Simulation summary

At the HSE06 at r2SCAN's lattice level, the C–S complex (C(Si)–S(C)) in 4H-SiC (4H structure, net charge +1, Cs-symmetric geometry) shows an interatomic distance d_C–C from the defect C, averaged over 3 adjacent C atoms of 1.574 Å.